First-principles data

Task: estimate the HSE06 on r²SCAN geometries result for an O atom (bonded to 2 In and 2 Zn; 3.89 Å from the defect) at interstitial H (charge +1; as a hydroxyl; nearest metals Zn at 2.2 Å, In at 2.5 Å, In at 2.6 Å, Ga at 2.6 Å and In at 2.7 Å) in InGaZnO<sub>4</sub> (amorphous) (remark: such values missed their lab check; a learned potential made the glass).
Answer: electric quadrupole coupling constant C_Q of the O-17 nucleus -1.80 MHz